First-principles data

When an O atom (bonded to 1 In, 1 Ga and 2 Zn; 3.31 Å from the defect) at interstitial H (charge -1; as a hydroxyl; nearest metals Ga at 2.6 Å, Ga at 2.7 Å, Zn at 2.8 Å, In at 2.9 Å and In at 3.0 Å) in reduced-density amorphous InGaZnO4 (ρ = 5.53 g cm⁻³) is calculated with DFT-r2SCAN (remark: such values missed their lab check; a learned potential made the glass; metals trap two of the electrons, and in HSE06 such forms are almost never as stable as charge +1; includes a lasting rearrangement of the glass), the quadrupole coupling C_Q of ¹⁷O is -3.21 MHz and the field-gradient asymmetry η is 0.08.